Calculated properties

rev-vdW-DF2 gives the reaction Ir(MeCp)(cod)* → Ir(cyclo[CCH2CH2CHCHCH2CH2CH])(MeCp)* + H* on Ir(211) precovered with 1.1 (MeCp) per nm² (1.82 nm² cell, cod: 1,5-cyclooctadiene) a C-H separation at the saddle point for the dissociating bond of 1.43 Å, a transition-state imaginary-mode wavenumber with immobile slab atoms, sign dropped of 812 cm-1, a net QTAIM charge on the adsorbate in the transition state of -0.36 e and a ZPE correction to E_a,fwd of -0.15 eV.